Simulation summary

crystal & space group & theory & result \\
\hline
tetragonal Ge1 Li2 S4 Sn1 & I-42m, no. 121 & r²SCAN+rVV10, averaged at 300 K & avg. m_h* 0.74 m_0 \\
cubic B3 Ca4 Li1 N6 & Im-3m, no. 229 & a calculation of effective masses (r²SCAN on HSE06's structure, without spin-orbit coupling) & avg. m_h* 0.86 m_0; electron density-of-states effective mass 0.43 m_0; effective electron mass m_n* in the direction of lowest mass 0.44 m_0; maximum directional electron effective mass 0.44 m_0; CB to CB+1 separation ΔE at the CBM k-point 0.99 eV; hole density-of-states effective mass 1.76 m_0 \\